Calculated properties

Compound  Symmetry  System  Theory  Remark  Result
RhAl  Pm-3m  free-standing 0.95 nm diameter [100] nanowire, 16 atoms per repeat, as Al8Rh8  PBEsol + non-self-consistent spin-orbit coupling on rescaled r²SCAN geometries  -  g(EF), electronic density of states per atom at the Fermi level 0.386 states/(eV atom)
Na on In's site in free-standing monolayer InSe  -  -  HSE  a charge is only barely stable; such values missed their lab check  transition level ε(-/2-) measured from the VBM 2.27 eV; transition level ε(-/2-) measured down from the CBM 0.00 eV; vacuum-referenced (-1/-2) charge transition level -4.17 eV
bare Mo(110)  -  reaction Mo(CO)6 → Mo(CO)5* + CO* at a full inhibitor layer of aniline (bound by aniline → C6H6N* + ½ H2; 2.6 per nm²), 1.54 nm² cell, gas at 10 Pa  transition-state theory on optB88-vdW//r²SCAN+rVV10  not checked against measurements; with estimated vibrations  base-10 logarithm of the per-site net rate in s⁻¹ at 150 °C, assuming no competing reactions -13.8; base-10 logarithm of the per-site net rate in s⁻¹ at 250 °C, assuming no competing reactions -11.8; base-10 logarithm of the per-site net rate in s⁻¹ at 350 °C, assuming no competing reactions -10.6
CH₂CHCC* dissociation to CHCHCC* + H* on the CoAl(110) surface exposing both Al and Co  -  -  harmonic transition-state theory on RPBE//rev-vdW-DF2  -  log10 of the forward rate constant in s⁻¹ at 200 °C 11.5; log10 of the forward rate constant in s⁻¹ at 300 °C 11.8; log10 of the forward rate constant in s⁻¹ at 400 °C 12.1; log10(k_rev/s⁻¹) at 300 °C, per site at unit coverages 7.4
adsorbed MoOI₂ on Si-terminated tetragonal MoSi₂(112)  -  -  optB88-vdW//rev-vdW-DF2  the same calculation in rev-vdW-DF2 missed its lab check on binding energies; some starts fell apart, so it may be short-lived  Gibbs free energy change on adsorption (harmonic) at 200 °C and 10 Pa -2.92 eV; Gibbs free energy change on adsorption (harmonic) at 300 °C and 10 Pa -2.61 eV; Gibbs free energy change on adsorption (harmonic) at 400 °C and 10 Pa -2.30 eV
hexagonal YPtAs  P6₃/mmc, hexagonal  r2SCAN-optimized geometry  r²SCAN + spin-orbit coupling  -  areal ballistic conductance for transport normal to the (0001) plane 0.284 ×10¹⁵ S/m²; areal ballistic conductance for transport normal to the (10-10) plane 0.195 ×10¹⁵ S/m²; areal ballistic conductance for transport normal to the (11-20) plane 0.188 ×10¹⁵ S/m²; areal ballistic conductance for transport normal to the (10-11) plane 0.206 ×10¹⁵ S/m²
hydrogen-covered AlN(000-1)  -  reaction H* + H* → H2(g) (recombinative desorption) at two neighbouring top atoms (N-H and N-H), H adatoms at 0.75 per surface atom, 1.00 nm² cell  r²SCAN+rVV10  its electronic state is in doubt  d(H–H) at the TS (bond formed) 0.82 angstrom; TS bond length of the shorter of the two N–H bonds that are cleaved 1.87 angstrom; TS bond length of the longer of the two N–H bonds that are cleaved 1.97 angstrom; minimum possible magnitude of the imaginary frequency at the saddle point 458 1/cm
V_O in a-In-Ga-O (In:Ga = 3:1)  -  EF at the CBM, referenced to ½O₂  HISS  a learned potential made the glass; not checked against measurements  sample-to-sample standard deviation of the lowest-energy-site formation energy, charge state +2 0.28 eV; sample-to-sample standard deviation of the lowest-energy-site formation energy, charge state 0 0.13 eV
hexagonal VSi₂  P6₂22, hexagonal  off-center Cl on the V site  GGA-PBEsol  not checked against measurements  formation energy relative to the most stable Cl site in the extreme V-rich limit, where a native defect has zero formation energy 4.20 eV; formation energy relative to the most stable Cl site in the extreme Si-rich limit, where a native defect has zero formation energy 0.00 eV; ΔEf relative to the most stable Cl site (midpoint chemical potentials) 1.55 eV
an isolated pair of neutral Si and Lu atoms  -  lowest electronic state found, relative to the separate atoms  scalar-relativistic r²SCAN  not checked against measurements  V(r = 0.6 Å) 771.7 eV; V(r = 0.7 Å) 451.1 eV; V(r = 0.8 Å) 281.1 eV; V(r = 0.9 Å) 180.8 eV; V(r = 1 Å) 116.3 eV; V(r = 1.1 Å) 74.58 eV
F_O defect in a-In-Ga-Zn-O with a cation ratio of In:Ga:Zn = 4:2:3  -  O site originally coordinated by four In atoms at 2.09, 2.19, 2.24 and 2.28 Å  HSE  a learned potential made the glass; not checked against measurements; one site in one model  transition level ε(+/-) measured down from the CBM -0.73 eV
GeO₂ in non-crystalline form  -  reaction Ge-O + H2 → Ge-H + H-O of one molecule with one Ge-O bond, transition state for one 1.77 Å Ge–O bond chosen for a low TS energy, attacked Ge bonded to 4 O, leaving O bonded to 2 Ge with a bond angle of 116°  r²SCAN+rVV10  a learned potential made the glass; reducing the cations instead may be far more favourable  imaginary wavenumber ν̃‡ with the spectator glass atoms fixed 1296 1/cm; d(Ge–O) between the attacked and leaving atoms 1.96 angstrom; distance between the attacked Ge and the attacking H of the molecule 1.77 angstrom; H···H distance (attacking atom of the molecule to transferred atom) 1.02 angstrom; O(leaving)–H(transferred) distance 1.25 angstrom